Computed values

Crystal	Symmetry	Theory	Excited-electron lifetime at 2 eV from one-shot GW on top of PBEsol [fs]	PBEsol+G₀W₀ inelastic mean free path (IMFP) of 2 eV electrons [nm]	PBEsol+G₀W₀ inelastic mean free path (IMFP) of 5 eV electrons [nm]	Inelastic lifetime τ of 2 eV holes from PBEsol-based G0W0 [fs]	Inelastic mean free path λh for holes at 2 eV from one-shot GW with a PBEsol starting point [nm]	Majority/minority spin ratio of the hot-electron mean free path at 2 eV from one-shot GW on top of PBEsol
NiFe₂	No. 164	G0W0@PBEsol	2.7	0.8	1.1	2.5	0.5	23.4